Computed values

Task: estimate the mBJ result for carbon dioxide phase III (under an applied pressure of 4 GPa).
Answer: direction-averaged hole mass mh (harmonic mean) 3.284 mₑ

Q: What does MS0 give for W3VSe8 (P-6m2)?
A: The total magnetic moment per atom is 0.08 Bohr magnetons per atom.

Q: What does r2SCAN+D3(BJ) give for rhombohedral Zr₃Se₅Te (R3) ((0001)-plane biaxial strain: -3%)?
A: The calculated energy band gap is 0.00 eV.

Task: estimate the DFT (PBEsol) result for CaCu3O4 (Cmmm) (-1% uniaxial strain along [010]).
Answer: total magnetic moment per atom 0.03 Bohr magnetons per atom